First-principles data

TiW3N4 (P-6m2, #187) by DFT (LDA) → electronic DOS in a window of about ±0.2 eV centered on the Fermi energy 0.391 states/eV per atom
VP (P6_3/mmc, #194), initially wurtzite by DFT-r2SCAN (remark: doubtful: two programs disagree under PBEsol) → phonon-induced electrical resistivity in the c direction at 300 K 17.78 μΩ·cm, electron-phonon interaction constant lambda 0.387
C54 TiSi2 (Fddd), -0.8% biaxial strain in the (100) plane by r2SCAN+rVV10 → electronic DOS in a window of about ±0.2 eV centered on the Fermi energy 0.335 states/eV per atom, E_strained − E_unstrained 2.450 meV/atom, direction-averaged in-plane stress σip (positive for tension) -3.269 GPa
Zr2Ti2C3 (R-3m, #166) by DFT-PBEsol (remark: without LO-TO splitting) → maximum zone-center phonon frequency (no LO-TO splitting) 608 cm-1